Calculated properties

[HSE06-D3(BJ)//r2SCAN+rVV10 with a CCSD(T) cluster correction] amorphous SiO2 with a surface OH concentration of 4.1 × 10¹⁴ cm⁻², etch step (*O)SiF3 + HF(g) + MeOH(g) → *OH + CH3OH(g) + SiF4(g) (HF breaking the last Si-O back bond, with MeOH as the proton's relay; once the site has reacted with 2 HF), at the Si atom initially coordinated to three F at 1.56, 1.57 and 1.57 Å and one O at 1.60 Å, breaking the 1.60 Å bond, 1.45 nm² supercell (remark: not checked against measurements; one patch of a glass that a learned potential made; one site of one small amorphous model; the surface is metastable, as it has a lower form): E(slab with both reactants co-adsorbed) − E(slab) − ΣE(isolated molecules) = -1.17 eV, ΔE_rxn with reactants and products at infinite separation = 0.13 eV, energy of reaction from infinitely separated reactants to surface-bound products prior to desorption = -0.86 eV